- monoclinic Ag3Al2Si3BO12 [No. 9]: DFT (r2SCAN) electron self-trapping energy 1.55 eV, depth of the self-trapped electron's level 3.07 eV, depth of the level of an electron self-trapped on Ag 3.07 eV
- tetragonal Hf2GeO6 [No. 88]: DFT (r2SCAN) electron self-trapping energy 0.89 eV, depth of the self-trapped electron's level 2.52 eV, self-trapping energy of an electron on a metal or metalloid 0.89 eV
- zircon-type ScVO4: DFT (r2SCAN) electron self-trapping energy 0.16 eV, depth of the self-trapped electron's level 1.06 eV
- orthorhombic NbVO5 [No. 62]: DFT (r2SCAN) electron self-trapping energy 0.04 eV, depth of the self-trapped electron's level 0.54 eV